Relaxed structures from a DFT study of these cases:
- a 2-atom Rh cluster on α-cristobalite SiO2(101) with 2.4 OSiMe3 and 2.4 OH per nm²
- a single Rh adatom on α-cristobalite SiO2(101) with 2.4 OSiMe3 and 2.4 OH per nm²
- a 3-atom Rh cluster on α-cristobalite SiO2(101) with 2.4 OSiMe3 and 2.4 OH per nm²
- a 4-atom Rh cluster on α-cristobalite SiO2(101) with 2.4 OSiMe3 and 2.4 OH per nm²
- a 5-atom Rh cluster on α-cristobalite SiO2(101) with 2.4 OSiMe3 and 2.4 OH per nm²
- a 6-atom Rh cluster on α-cristobalite SiO2(101) with 2.4 OSiMe3 and 2.4 OH per nm²

They can include metastable forms and reference structures, such as a clean host or a free molecule. Learned potentials proposed many of the starting structures, and made any amorphous part.

A slab (C12H48O64Rh5Si36, net moment 1 μB), relaxed in PBEsol with the first 40 atoms held:
165
Lattice="12.8567 0 0 -2.0524 12.6918 0 0 0 30.6" pbc="T T F"
H 7.08 2.814 2
H 3.353 5.987 2
H -0.375 9.16 2
H 8.755 12.333 2
H 1.73 0.184 2.474
H 10.859 3.357 2.474
H 7.132 6.53 2.474
H 3.405 9.703 2.474
O 5.86 1.102 3.332
O 2.133 4.275 3.332
O 11.262 7.448 3.332
O 7.535 10.621 3.332
Si 6.589 2.542 3.355
Si 2.862 5.715 3.355
Si -0.866 8.888 3.355
Si 8.264 12.061 3.355
Si 2.254 0.294 3.843
O 9.266 0.518 3.774
Si 11.383 3.467 3.843
O 5.539 3.691 3.774
Si 7.656 6.64 3.843
O 1.812 6.864 3.774
Si 3.929 9.813 3.843
O 10.942 10.037 3.774
O 0 2.816 3.898
O 9.129 5.989 3.898
O 5.402 9.162 3.898
O 1.675 12.335 3.898
Si 5.232 0.017 4.345
O 2.383 1.84 4.29
Si 1.505 3.19 4.345
O 11.512 5.013 4.29
Si 10.634 6.363 4.345
O 7.785 8.186 4.29
Si 6.907 9.536 4.345
O 4.058 11.358 4.29
O 7.806 2.577 4.414
O 4.078 5.75 4.414
O 0.351 8.923 4.414
O 9.48 12.096 4.414
Si 1.651 8.074 4.836
Si 9.104 1.721 4.857
O 10.417 2.671 4.884
Si 5.375 4.886 4.86
O 6.686 5.841 4.883
O 2.967 9.014 4.881
Si 10.78 11.235 4.868
O -0.767 12.19 4.88
O 5.326 0.633 5.844
O 1.519 3.788 5.875
O 10.692 6.927 5.871
O 6.998 10.141 5.854
O 5.135 4.27 6.338
O 1.387 7.508 6.323
O 8.869 1.161 6.36
O 10.585 10.654 6.372
O 2.136 11.356 7.151
Si 4.842 0.143 7.31
O 0.409 1.89 7.282
O 6.003 8.17 7.27
Si 1.115 3.346 7.391
O 9.637 5.059 7.425
Si 10.303 6.54 7.398
Si 6.583 9.68 7.352
O 3.676 7.008 7.528
O 7.345 3.788 7.694
Si 2.171 7.554 7.731
O 11.037 0.583 7.758
Si 9.534 1.166 7.837
Si 5.801 4.278 7.819
O -0.102 10.122 7.814
O 3.704 1.152 7.851
O 9.205 7.599 7.932
Si -1.613 10.701 7.862
O 5.413 10.67 7.885
O 0.037 4.364 8.075
Si 5.117 7.216 8.238
Si 12.518 0.909 8.339
Si 1.415 10.443 8.291
O 6.074 0.142 8.367
O 2.385 3.336 8.396
Si 8.781 4.067 8.377
O 5.861 5.795 8.397
O 11.6 6.605 8.373
O 2.221 9.034 8.401
O 7.812 9.768 8.401
O -1.56 12.217 8.447
O 9.602 2.663 8.497
O 1.392 6.564 8.73
O 8.664 0.212 8.81
O 4.977 3.276 8.777
Si 3.616 2.399 8.9
Si 0.009 5.749 8.93
Si 9.052 8.861 8.945
O 10.385 9.785 8.88
Si 5.292 11.956 8.867
O 4.976 7.851 9.744
O 12.47 1.543 9.841
H 4.598 8.744 9.847
O 1.518 11.131 9.76
H 12.049 2.415 9.929
O 8.736 4.689 9.924
H 1.204 12.049 9.874
H 8.149 5.451 10.192
O 3.373 1.729 10.347
O 8.808 8.311 10.43
H 0.227 8.68 10.358
O 5.124 11.414 10.383
H 6.734 1.569 10.518
O -0.073 5.519 10.536
H 2.641 7.147 10.759
Rh 7.753 3.048 10.878
H -1.326 8.244 11.102
H 1.107 0.138 11.249
Rh 4.411 5.909 11.196
C -0.239 8.286 11.274
H 9.695 0.132 11.522
H 1.007 3.593 11.528
C 6.72 1.263 11.64
H 6.351 9.567 11.642
Si 0.446 6.614 11.716
Rh 6.116 4.318 11.847
C 2.325 6.831 11.778
H 5.674 1.419 11.928
Si 2.808 1.831 11.944
Si 5.283 12.214 11.852
C 1.871 0.206 12.04
H 0.492 12.028 11.953
Si 8.431 8.271 12.054
H -0.043 9.017 12.076
H 2.827 5.849 12.183
H 7.365 1.917 12.341
Rh 6.635 6.583 12.268
H 9.528 10.531 12.277
C 7.077 12.333 12.332
C 1.575 3.203 12.384
H 9.603 6.068 12.385
H 2.539 7.646 12.489
C 6.666 8.888 12.451
H 7.551 11.365 12.542
Rh 3.905 3.846 12.566
H 5.758 8.211 12.616
H 3.16 11.277 12.674
H 10.588 9.23 12.849
C 9.543 9.576 12.824
H 1.98 4.112 12.937
C 8.861 6.663 12.939
H 1.358 0.122 13.012
H 0.88 2.755 13.118
C 4.192 11.313 13.061
H 9.226 0.276 13.23
H 8.027 5.895 13.218
H 4.529 10.278 13.226
C -0.217 6.026 13.351
H 11.563 6.245 13.432
H 6.764 9.454 13.392
H 4.648 0.952 13.496
C 3.883 1.74 13.548
H -0.08 4.944 13.489
H 9.264 6.927 13.933
H 9.234 9.772 13.864
H 4.425 2.655 13.976
H 4.176 11.827 14.036
H 0.296 6.543 14.178
H 3.149 1.467 14.327

A slab (C12H48O64Rh5Si36, net moment 1 μB), relaxed in rev-vdW-DF2 with the first 40 atoms held:
165
Lattice="12.8567 0 0 -2.0524 12.6918 0 0 0 30.6" pbc="T T F"
H 7.08 2.814 2
H 3.353 5.987 2
H -0.375 9.16 2
H 8.755 12.333 2
H 1.73 0.184 2.474
H 10.859 3.357 2.474
H 7.132 6.53 2.474
H 3.405 9.703 2.474
O 5.86 1.102 3.332
O 2.133 4.275 3.332
O 11.262 7.448 3.332
O 7.535 10.621 3.332
Si 6.589 2.542 3.355
Si 2.862 5.715 3.355
Si -0.866 8.888 3.355
Si 8.264 12.061 3.355
Si 2.254 0.294 3.843
O 9.266 0.518 3.774
Si 11.383 3.467 3.843
O 5.539 3.691 3.774
Si 7.656 6.64 3.843
O 1.812 6.864 3.774
Si 3.929 9.813 3.843
O 10.942 10.037 3.774
O 0 2.816 3.898
O 9.129 5.989 3.898
O 5.402 9.162 3.898
O 1.675 12.335 3.898
Si 5.232 0.017 4.345
O 2.383 1.84 4.29
Si 1.505 3.19 4.345
O 11.512 5.013 4.29
Si 10.634 6.363 4.345
O 7.785 8.186 4.29
Si 6.907 9.536 4.345
O 4.058 11.358 4.29
O 7.806 2.577 4.414
O 4.078 5.75 4.414
O 0.351 8.923 4.414
O 9.48 12.096 4.414
Si 1.649 8.071 4.842
Si 9.102 1.718 4.863
O 10.417 2.671 4.895
Si 5.373 4.884 4.867
O 6.689 5.839 4.893
O 2.968 9.014 4.892
Si 10.779 11.232 4.875
O -0.765 12.19 4.891
O 5.305 0.647 5.841
O 7.01 10.159 5.849
O 1.512 3.798 5.877
O 10.683 6.953 5.864
O 5.123 4.263 6.345
O 1.374 7.485 6.322
O 8.856 1.138 6.361
O 10.581 10.639 6.379
O 5.933 8.202 7.225
O 2.055 11.4 7.165
Si 4.777 0.188 7.304
O 0.354 1.916 7.283
Si 6.527 9.71 7.332
Si 1.066 3.376 7.392
O 9.581 5.093 7.396
Si 10.252 6.58 7.385
O 3.649 6.946 7.555
O 7.32 3.746 7.722
Si 2.153 7.536 7.736
O 11.011 0.538 7.785
O 3.648 1.226 7.815
Si 9.514 1.152 7.844
Si 5.786 4.284 7.832
O 5.348 10.728 7.803
O 9.142 7.648 7.892
O -0.132 10.079 7.873
Si -1.634 10.699 7.88
O -0.029 4.407 8.041
Si 5.103 7.222 8.225
Si 12.497 0.907 8.344
Si 1.398 10.433 8.306
O 6.004 0.193 8.372
O 2.312 3.378 8.437
Si 8.775 4.065 8.356
O 5.896 5.819 8.379
O 11.531 6.647 8.386
O 2.246 9.04 8.361
O 7.717 9.789 8.434
O -1.542 12.231 8.433
O 9.616 2.67 8.466
O 1.332 6.594 8.749
O 8.604 0.236 8.824
O 4.922 3.329 8.808
Si 5.223 11.98 8.833
Si 3.559 2.439 8.912
Si -0.058 5.776 8.928
Si 8.981 8.886 8.943
O 10.307 9.829 8.897
O 4.972 7.892 9.721
H 4.546 8.766 9.807
O 1.535 11.091 9.791
O 12.448 1.543 9.851
O 8.732 4.672 9.916
H 1.185 11.989 9.944
H 11.973 2.383 9.961
H 8.2 5.476 10.147
H -0.052 8.643 10.223
O 3.331 1.734 10.348
O 5.031 11.386 10.328
O 8.745 8.285 10.416
H 6.64 1.538 10.517
O -0.155 5.542 10.535
H 2.518 7.356 10.832
Rh 7.698 3.049 10.935
H 1.139 0.004 11.129
H 11.301 8.239 11.06
Rh 4.359 5.914 11.226
C -0.467 8.313 11.185
H 0.926 3.541 11.361
H 6.277 9.558 11.526
C 6.575 1.219 11.617
Si 0.289 6.689 11.705
H 9.426 0.536 11.771
C 2.154 6.989 11.808
Si 5.157 12.167 11.812
H 5.525 1.377 11.872
Si 2.7 1.819 11.93
Rh 6.07 4.339 11.926
H -0.252 9.107 11.917
C 1.796 0.159 11.996
H 7.571 11.476 11.958
Si 8.387 8.362 12.052
H 9.602 10.585 12.064
H 0.451 12.007 12.056
H 2.683 6.037 12.168
H 7.201 1.852 12.343
C 1.42 3.178 12.27
Rh 6.558 6.623 12.343
C 6.965 12.333 12.268
H 9.609 6.217 12.442
C 6.617 8.982 12.398
Rh 3.825 3.861 12.595
H 2.343 7.768 12.564
H 5.735 8.303 12.641
H 3.01 11.293 12.616
C 9.504 9.722 12.741
H 1.799 4.095 12.806
H 1.168 0.113 12.9
H 10.515 9.335 12.927
H 0.665 2.76 12.958
C 8.862 6.798 13
C 4.046 11.236 12.988
H 4.312 10.174 13.073
H 11.583 5.513 13.249
H 8.061 6.032 13.307
H 6.694 9.641 13.275
C -0.345 6.09 13.359
H 7.097 12.473 13.353
H 4.452 0.879 13.529
C 3.717 1.692 13.578
H 9.108 10.086 13.702
H 0.388 5.457 13.878
H 4.275 2.572 14.025
H -0.56 6.952 14.01
H 9.289 7.102 13.97
H 4.073 11.677 13.996
H 2.954 1.429 14.33

A slab (C12H48O64Rh6Si36), relaxed in r2SCAN+rVV10 with the first 40 atoms held:
166
Lattice="12.8567 0 0 -2.0524 12.6918 0 0 0 30.6" pbc="T T F"
H 7.08 2.814 2
H 3.353 5.987 2
H -0.375 9.16 2
H 8.755 12.333 2
H 1.73 0.184 2.474
H 10.859 3.357 2.474
H 7.132 6.53 2.474
H 3.405 9.703 2.474
O 5.86 1.102 3.332
O 2.133 4.275 3.332
O 11.262 7.448 3.332
O 7.535 10.621 3.332
Si 6.589 2.542 3.355
Si 2.862 5.715 3.355
Si -0.866 8.888 3.355
Si 8.264 12.061 3.355
Si 2.254 0.294 3.843
O 9.266 0.518 3.774
Si 11.383 3.467 3.843
O 5.539 3.691 3.774
Si 7.656 6.64 3.843
O 1.812 6.864 3.774
Si 3.929 9.813 3.843
O 10.942 10.037 3.774
O 0 2.816 3.898
O 9.129 5.989 3.898
O 5.402 9.162 3.898
O 1.675 12.335 3.898
Si 5.232 0.017 4.345
O 2.383 1.84 4.29
Si 1.505 3.19 4.345
O 11.512 5.013 4.29
Si 10.634 6.363 4.345
O 7.785 8.186 4.29
Si 6.907 9.536 4.345
O 4.058 11.358 4.29
O 7.806 2.577 4.414
O 4.078 5.75 4.414
O 0.351 8.923 4.414
O 9.48 12.096 4.414
Si 9.103 1.721 4.833
Si 1.648 8.071 4.833
O 10.412 2.667 4.866
Si 5.374 4.885 4.851
O 6.678 5.84 4.868
O 2.954 9.019 4.866
Si 10.776 11.237 4.854
O -0.774 12.191 4.865
O 5.3 0.619 5.841
O 10.693 7.064 5.801
O 6.975 10.168 5.828
O 1.492 3.773 5.876
O 8.871 1.122 6.309
O 5.179 4.241 6.327
O 1.424 7.465 6.305
O 10.566 10.671 6.352
O 9.501 5.14 6.981
Si 10.138 6.615 7.249
O 5.644 8.408 7.208
Si 4.779 0.287 7.33
Si 6.42 9.819 7.302
O 1.959 11.557 7.301
O 0.425 1.939 7.414
Si 1.071 3.417 7.402
O 5.387 10.974 7.742
O 11.02 0.606 7.756
Si 9.543 1.248 7.765
O 3.753 1.456 7.761
O 7.336 3.795 7.828
Si 5.85 4.425 7.789
O 3.541 6.919 7.797
Si 2.075 7.582 7.771
O 9.043 7.67 7.784
O -0.193 10.117 7.866
Si -1.698 10.707 7.856
O -0.026 4.454 8.007
Si 8.876 4.187 8.133
O 5.935 5.984 8.148
O 9.694 2.795 8.222
O 11.366 6.598 8.3
Si 5.045 7.331 8.252
O 2.179 9.111 8.274
Si 1.319 10.475 8.325
O 5.99 0.32 8.397
Si 12.477 0.918 8.385
O 2.346 3.525 8.406
O 7.626 9.788 8.371
O -1.607 12.22 8.441
O 8.6 0.455 8.798
O 1.113 6.738 8.751
Si 8.883 8.887 8.845
O 10.218 9.809 8.809
Si 5.254 12.164 8.816
Si 3.608 2.621 8.863
O 4.945 3.584 8.877
Si -0.204 5.816 8.853
O 9.114 5.102 9.447
O 5.1 7.979 9.725
O 12.392 1.486 9.901
O 1.396 11.011 9.854
H 0.873 11.784 10.088
H 11.726 2.144 10.155
H 8.504 5.062 10.234
H -0.265 8.669 10.199
O 3.45 1.978 10.318
O 8.644 8.364 10.339
O 5.135 11.595 10.313
H 4.867 7.324 10.448
O -0.37 5.572 10.475
H 7.726 1.845 10.721
H 2.434 6.576 10.7
Rh 5.929 4.386 10.897
H 11.09 8.195 10.976
H 1.216 0.041 11.136
H 0.865 3.367 11.1
C -0.696 8.313 11.137
H 6.014 1.591 11.166
Rh 10.688 4.355 11.247
H 6.207 9.454 11.367
C 7.044 1.458 11.499
H 2.197 8.095 11.541
H 9.832 0.453 11.617
Rh 4.062 5.629 11.555
Si 0.121 6.728 11.634
C 1.976 7.027 11.607
Si 5.459 12.354 11.749
Si 2.737 1.9 11.821
H 9.793 3.062 11.844
Si 8.094 7.891 11.822
H 7.754 11.388 11.766
C 1.55 3.318 11.947
Rh 8.082 3.702 11.904
H -0.532 9.096 11.881
C 1.877 0.254 11.979
H 2.128 4.257 11.988
H 0.534 12.125 12.113
C 7.285 12.308 12.118
C 6.58 8.948 12.258
Rh 6.407 6.303 12.43
H 7.17 1.98 12.479
Rh 9.025 5.914 12.514
H 2.435 6.649 12.541
H 5.705 8.406 12.671
H 3.319 11.633 12.682
H 10.144 9.022 12.773
H 1.243 0.269 12.871
H 0.956 3.261 12.862
H 4.64 2.954 12.984
H 4.714 6.267 12.952
H 6.859 9.666 13.031
C 4.355 11.584 13.028
C 4.027 2.059 13.147
C 9.436 8.276 13.134
H 4.684 1.191 13.204
H 4.596 10.534 13.194
H 7.486 12.407 13.188
C 7.499 4.964 13.25
C -0.305 6.092 13.327
H 11.568 5.606 13.365
H 10.075 7.426 13.484
H 0.443 5.375 13.671
H -0.313 6.932 14.03
H 8.932 8.637 14.03
H 4.421 12.106 13.986
H 3.531 2.163 14.117
H 7.34 4.608 14.28

A slab (C12H48O64Rh6Si36), relaxed in r2SCAN+rVV10 with the first 40 atoms held:
166
Lattice="12.8567 0 0 -2.0524 12.6918 0 0 0 30.6" pbc="T T F"
H 7.08 2.814 2
H 3.353 5.987 2
H -0.375 9.16 2
H 8.755 12.333 2
H 1.73 0.184 2.474
H 10.859 3.357 2.474
H 7.132 6.53 2.474
H 3.405 9.703 2.474
O 5.86 1.102 3.332
O 2.133 4.275 3.332
O 11.262 7.448 3.332
O 7.535 10.621 3.332
Si 6.589 2.542 3.355
Si 2.862 5.715 3.355
Si -0.866 8.888 3.355
Si 8.264 12.061 3.355
Si 2.254 0.294 3.843
O 9.266 0.518 3.774
Si 11.383 3.467 3.843
O 5.539 3.691 3.774
Si 7.656 6.64 3.843
O 1.812 6.864 3.774
Si 3.929 9.813 3.843
O 10.942 10.037 3.774
O 0 2.816 3.898
O 9.129 5.989 3.898
O 5.402 9.162 3.898
O 1.675 12.335 3.898
Si 5.232 0.017 4.345
O 2.383 1.84 4.29
Si 1.505 3.19 4.345
O 11.512 5.013 4.29
Si 10.634 6.363 4.345
O 7.785 8.186 4.29
Si 6.907 9.536 4.345
O 4.058 11.358 4.29
O 7.806 2.577 4.414
O 4.078 5.75 4.414
O 0.351 8.923 4.414
O 9.48 12.096 4.414
Si 9.102 1.726 4.832
Si 5.371 4.881 4.848
Si 1.648 8.064 4.831
O 10.413 2.668 4.867
O 6.676 5.84 4.866
O 2.951 9.019 4.867
Si 10.782 11.237 4.858
O -0.773 12.194 4.864
O 5.269 0.674 5.819
O 1.565 3.823 5.836
O 6.938 10.207 5.832
O 10.663 6.942 5.862
O 8.846 1.154 6.311
O 5.16 4.211 6.306
O 1.411 7.417 6.282
O 10.646 10.653 6.364
O 5.738 8.341 7.099
O 0.404 1.942 7.201
O 1.997 11.532 7.203
Si 4.77 0.288 7.298
Si 1.062 3.414 7.312
O 9.467 5.129 7.331
Si 6.449 9.778 7.318
Si 10.189 6.574 7.368
O 11.031 0.601 7.648
O 3.599 6.893 7.683
Si 2.115 7.512 7.727
Si 9.552 1.23 7.753
O 3.716 1.38 7.838
O 7.285 3.686 7.832
Si 5.813 4.348 7.779
O -0.053 4.46 7.833
O 9.143 7.683 7.888
Si -1.639 10.753 7.879
O 5.372 10.82 7.949
O -0.13 10.183 8.007
O 5.983 5.917 8.104
Si 5.103 7.265 8.129
Si 12.49 0.965 8.238
O 2.233 9.063 8.152
O 6.024 0.295 8.309
O 9.665 2.735 8.337
Si 1.44 10.449 8.268
O 2.267 3.467 8.385
Si 8.767 4.093 8.364
O 11.443 6.59 8.395
O 7.682 9.763 8.358
O -1.584 12.286 8.396
O 8.652 0.342 8.745
O 1.206 6.657 8.736
O 4.857 3.566 8.842
Si -0.115 5.732 8.832
Si 5.25 12.16 8.84
Si 3.537 2.606 8.882
Si 8.96 8.931 8.896
O 10.271 9.885 8.852
O 5.217 7.911 9.607
O 12.396 1.64 9.706
H 11.979 2.503 9.789
O 1.805 10.985 9.774
O 8.744 4.69 9.864
H 4.552 8.64 10.045
H 7.118 2.342 10.102
H 1.359 11.752 10.147
H 7.874 4.979 10.247
O 3.306 2.017 10.355
O -0.191 5.218 10.361
O 8.726 8.431 10.403
O 5.051 11.952 10.45
H 1.113 8.056 10.804
H 5.625 1.877 10.925
H -0.614 8.152 10.886
Rh 3.697 10.119 11.023
H 9.642 1.589 11.107
C 6.697 2.03 11.059
Rh 5.649 4.579 11.16
Rh 6.327 7.1 11.162
H 7.862 12.547 11.236
C 0.241 7.805 11.477
Si 7.517 0.436 11.614
H 2.531 5.256 11.596
C 9.365 0.693 11.667
H 0.739 3.006 11.651
H 6.774 10.246 11.702
H 0.168 11.983 11.731
H 6.876 2.833 11.81
Si 0.174 5.963 11.805
H 0.422 1.307 11.929
Si 2.852 1.701 11.923
Rh 2.703 8.16 11.908
Rh 4.157 6.238 12.036
Si 8.513 8.495 12.051
H 1.914 12.109 12.069
C 1.066 2.137 12.219
C 0.934 12.561 12.258
H 6.866 6.129 12.4
H 0.26 8.405 12.393
H 10.647 9.706 12.39
C 1.83 5.382 12.476
H 10.709 5.632 12.548
H 8.623 6.049 12.537
C 7.398 9.91 12.538
Rh 4.995 8.786 12.553
H 9.704 0.823 12.698
H 4.324 3.598 12.665
C 7.878 6.838 12.671
H 10.849 7.997 12.794
C 10.163 8.839 12.849
H 7.946 10.773 12.93
H 1.773 4.429 12.997
C 11.692 5.435 12.979
C 4.006 2.61 13.068
H 11.765 4.358 13.151
H 2.221 6.113 13.215
H 3.747 12.36 13.248
H 4.913 2.036 13.267
H 0.909 2.335 13.283
H 0.735 12.408 13.324
C 4.82 12.554 13.254
H 6.725 9.604 13.378
H 5.31 11.627 13.562
H 7.677 6.936 13.743
H 11.757 5.938 13.946
H 10.005 9.07 13.907
H 7.08 0.627 14.009
H 3.527 2.808 14.031

A slab (C12H48O64Rh6Si36), relaxed in r2SCAN+rVV10 with the first 40 atoms held:
166
Lattice="12.8567 0 0 -2.0524 12.6918 0 0 0 30.6" pbc="T T F"
H 7.08 2.814 2
H 3.353 5.987 2
H -0.375 9.16 2
H 8.755 12.333 2
H 1.73 0.184 2.474
H 10.859 3.357 2.474
H 7.132 6.53 2.474
H 3.405 9.703 2.474
O 5.86 1.102 3.332
O 2.133 4.275 3.332
O 11.262 7.448 3.332
O 7.535 10.621 3.332
Si 6.589 2.542 3.355
Si 2.862 5.715 3.355
Si -0.866 8.888 3.355
Si 8.264 12.061 3.355
Si 2.254 0.294 3.843
O 9.266 0.518 3.774
Si 11.383 3.467 3.843
O 5.539 3.691 3.774
Si 7.656 6.64 3.843
O 1.812 6.864 3.774
Si 3.929 9.813 3.843
O 10.942 10.037 3.774
O 0 2.816 3.898
O 9.129 5.989 3.898
O 5.402 9.162 3.898
O 1.675 12.335 3.898
Si 5.232 0.017 4.345
O 2.383 1.84 4.29
Si 1.505 3.19 4.345
O 11.512 5.013 4.29
Si 10.634 6.363 4.345
O 7.785 8.186 4.29
Si 6.907 9.536 4.345
O 4.058 11.358 4.29
O 7.806 2.577 4.414
O 4.078 5.75 4.414
O 0.351 8.923 4.414
O 9.48 12.096 4.414
Si 9.102 1.726 4.832
Si 5.372 4.882 4.848
Si 1.648 8.064 4.831
O 10.413 2.668 4.867
O 6.676 5.84 4.866
O 2.951 9.019 4.867
Si 10.782 11.237 4.858
O -0.773 12.194 4.864
O 5.271 0.672 5.819
O 1.566 3.819 5.837
O 6.937 10.205 5.833
O 10.662 6.944 5.861
O 8.848 1.153 6.311
O 5.159 4.212 6.305
O 1.41 7.418 6.283
O 10.642 10.656 6.364
O 5.733 8.339 7.097
O 0.403 1.936 7.201
O 1.995 11.527 7.197
Si 4.768 0.284 7.296
Si 1.061 3.409 7.312
O 9.464 5.126 7.322
Si 6.446 9.775 7.318
Si 10.186 6.571 7.366
O 11.03 0.599 7.654
O 3.595 6.892 7.688
Si 2.11 7.511 7.731
Si 9.551 1.229 7.754
O 3.712 1.374 7.835
O 7.283 3.686 7.831
Si 5.81 4.347 7.779
O -0.056 4.454 7.831
O 9.139 7.678 7.889
Si -1.642 10.751 7.879
O 5.37 10.817 7.949
O -0.133 10.179 8
O 5.978 5.916 8.108
Si 5.099 7.265 8.13
Si 12.49 0.963 8.242
O 2.227 9.061 8.16
O 6.018 0.288 8.312
O 9.663 2.735 8.336
Si 1.435 10.448 8.266
O 2.264 3.459 8.389
Si 8.766 4.093 8.359
O 11.439 6.583 8.394
O 7.678 9.758 8.36
O -1.586 12.283 8.402
O 8.647 0.342 8.743
O 1.2 6.653 8.734
O 4.855 3.561 8.839
Si -0.119 5.726 8.831
O 10.268 9.88 8.849
Si 5.248 12.157 8.841
Si 3.537 2.599 8.881
Si 8.957 8.926 8.897
O 5.215 7.917 9.606
O 12.4 1.642 9.708
H 11.996 2.511 9.79
O 1.792 10.993 9.77
O 8.746 4.694 9.858
H 4.55 8.644 10.041
H 7.141 2.347 10.106
H 1.384 11.799 10.105
H 7.881 4.996 10.236
O 3.315 2.004 10.352
O -0.199 5.209 10.358
O 8.727 8.427 10.405
O 5.052 11.951 10.451
H 1.096 8.045 10.799
H 5.647 1.884 10.927
H -0.631 8.148 10.898
Rh 3.684 10.126 11.02
H 9.664 1.578 11.108
C 6.719 2.031 11.061
Rh 5.64 4.588 11.177
Rh 6.321 7.107 11.164
H 7.87 12.533 11.207
C 0.229 7.796 11.479
Si 7.532 0.433 11.612
H 2.524 5.251 11.592
C 9.383 0.676 11.656
H 0.747 2.979 11.659
H 6.773 10.249 11.694
H 6.901 2.831 11.813
Si 0.165 5.953 11.803
H 0.223 11.964 11.763
H 0.45 1.275 11.931
Si 2.875 1.695 11.926
Rh 2.689 8.165 11.904
Rh 4.148 6.25 12.038
Si 8.506 8.494 12.052
H 1.969 12.119 12.07
C 1.085 2.111 12.224
C 0.986 12.56 12.273
H 6.857 6.133 12.404
H 0.259 8.393 12.398
H 10.642 9.702 12.398
C 1.823 5.375 12.471
H 8.613 6.049 12.544
Rh 4.98 8.795 12.549
C 7.391 9.91 12.534
H 4.341 3.613 12.639
H 10.701 5.626 12.553
H 9.732 0.786 12.686
C 7.87 6.84 12.675
H 10.838 7.993 12.804
C 10.154 8.837 12.856
H 7.938 10.77 12.932
H 1.768 4.42 12.991
C 11.685 5.422 12.978
C 4.022 2.629 13.058
H 11.755 4.344 13.143
H 2.214 6.106 13.21
H 4.929 2.062 13.275
H 0.925 2.304 13.289
H 0.808 12.416 13.344
H 3.772 12.364 13.26
C 4.844 12.56 13.258
H 6.711 9.603 13.369
H 5.339 11.637 13.572
H 7.668 6.941 13.748
H 11.757 5.918 13.948
H 9.992 9.069 13.912
H 7.108 0.64 14.006
H 3.537 2.85 14.013
